Simulation summary

At the r2SCAN level, neutral Mg on the Y site in hexagonal Zn₃YMg₃ (P6₃/m, hexagonal) (28-atom cell, from the pure elements) shows a ΔE_f of 1.1 eV. At the PET-MAD-S 1.6 (machine-learned potential) level, a neutral Te-on-Sn antisite (site 1 of 3) in AuSn3Te4 (R3m) (32-atom cell, from the pure elements) shows a ΔE_f of 1.1 eV.